PBEsol on HSE06 geometries gives B on Ga's site next to Mn on Ga's site in wurtzite GaN (space group P63mc) (charge -1, spin 5/2, about C1 symmetry, nucleus: Ga with 4 N at 1.91 to 1.96 Å, 3.25 Å from the atom with the most spin) a quadrupole coupling eQVzz/h of ⁶⁹Ga of -11.4 MHz and a net spin on the atom (in its Voronoi cell) of 0.013 electrons.